Computed values

We ran SevenNet-0 (machine-learned potential) on LiNa3O4Sr2 [Cm] and found that its ΔHf is -1.89 eV per atom.

We ran r2SCAN on Se4W2Zn [Fd-3m] and found that its ΔHf is -0.08 eV per atom.

We ran rev-vdW-DF2 on CaLuS2 [R-3m] and found that its ΔHf is -2.23 eV per atom.

We ran GAM on Zr2Ti3VC6 [P4/mmm] and found that its ΔHf is -0.10 eV per atom.

We ran r2SCAN+rVV10 on IOY [Pmmn] and found that its ΔHf is -3.09 eV per atom.

We ran SevenNet-0 (machine-learned potential) on Ag3O4P [I-42m] and found that its ΔHf is -1.10 eV per atom. As measured, Ag3O4P (P-43n) has a formation enthalpy of -988.31 kJ/mol.

We ran PET-OMat-S+D3(BJ) (machine-learned potential) on ordered CdS0.4Te0.6 [Imm2] and found that its ΔHf is -0.46 eV per atom.

When CuIr2Mo [P4/mmm] is calculated with LDA, the ΔHf is -0.11 eV per atom.